DFT results

Crystal  Symmetry  Case  Method  Remark  Result
SnGa2Y5  Fmmm, #69  neutral Y vacancy (3-fold site), 32-atom cell  r²SCAN  -  average outward displacement of the defect's nearest neighbors 0.043 angstrom; displacement d_max of the most displaced host atom 0.382 angstrom
SnCa3F2  Cmcm, #63  neutral F vacancy, 24-atom cell  r²SCAN  -  average outward displacement of the defect's nearest neighbors 0.001 angstrom; displacement d_max of the most displaced host atom 0.026 angstrom
PdAuAg4  C2/m  neutral Au-on-Pd antisite, 36-atom cell  r²SCAN  -  average outward displacement of the defect's nearest neighbors 0.020 angstrom; displacement d_max of the most displaced host atom 0.024 angstrom
Sn4AuK3  Pmmn, #59  neutral Sn vacancy (site 2 of 2), 32-atom cell  r²SCAN  -  average outward displacement of the defect's nearest neighbors 0.000 angstrom; displacement d_max of the most displaced host atom 0.416 angstrom
NbMo3Se6Te2  P3m1  neutral Te vacancy (site 2 of 2), 36-atom cell  r2SCAN+rVV10  -  average outward displacement of the defect's nearest neighbors -0.003 angstrom; displacement d_max of the most displaced host atom 0.069 angstrom
In4NP3  Pmm2, #25  neutral P-on-In antisite defect (next to 1 N), 32-atom cell  r²SCAN  doubtful: the result may have an error that comes from the set-up or the analysis  average outward displacement of the defect's nearest neighbors -0.157 angstrom
Al3Hf12Mg  P4/mmm, #123  neutral Hf vacancy (site 2 of 5), 32-atom cell  r²SCAN  -  average outward displacement of the defect's nearest neighbors -0.043 angstrom; displacement d_max of the most displaced host atom 0.108 angstrom
ordered Sn0.25Ge0.6875Si0.0625  P3m1, #156  neutral Ge vacancy (site 1 of 11), 48-atom cell  r²SCAN  -  average outward displacement of the defect's nearest neighbors -0.247 angstrom; displacement d_max of the most displaced host atom 0.366 angstrom
Sc4HfNi5  P4/mmm  neutral Sc-on-Hf antisite, 40-atom cell  r²SCAN  -  average outward displacement of the defect's nearest neighbors 0.049 angstrom; displacement d_max of the most displaced host atom 0.049 angstrom
ordered Sn0.25Si0.75  Pmmn, #59  neutral Si-on-Sn antisite defect, 32-atom cell  r²SCAN  -  average outward displacement of the defect's nearest neighbors -0.170 angstrom; displacement d_max of the most displaced host atom 0.170 angstrom
ZnRhY  P31m, #157  neutral Rh-on-Y antisite defect, 27-atom cell  r²SCAN  -  average outward displacement of the defect's nearest neighbors -0.079 angstrom; displacement d_max of the most displaced host atom 0.287 angstrom
Mo5Ta3  R3m, #160  neutral Ta-on-Mo antisite defect (site 1 of 5), 32-atom cell  r²SCAN  -  average outward displacement of the defect's nearest neighbors 0.023 angstrom; displacement d_max of the most displaced host atom 0.035 angstrom
TaAlPb2O6  R-3, #148  neutral Ta-on-Pb antisite defect, 40-atom cell  PBEsol  -  average outward displacement of the defect's nearest neighbors -0.083 angstrom; displacement d_max of the most displaced host atom 0.552 angstrom
Pd2Pt9Ti  P4/mmm, #123  neutral Ti-on-Pt antisite defect (site 1 of 4), 24-atom cell  r²SCAN  -  average outward displacement of the defect's nearest neighbors -0.021 angstrom; displacement d_max of the most displaced host atom 0.046 angstrom
Ba2Zn2AsSbF2  P4mm  neutral Sb vacancy, 32-atom cell  r²SCAN  -  average outward displacement of the defect's nearest neighbors -0.224 angstrom; displacement d_max of the most displaced host atom 0.227 angstrom
In4AgNi  P4/mmm, #123  neutral In-on-Ni antisite defect, 24-atom cell  r²SCAN  -  average outward displacement of the defect's nearest neighbors 0.225 angstrom; displacement d_max of the most displaced host atom 0.225 angstrom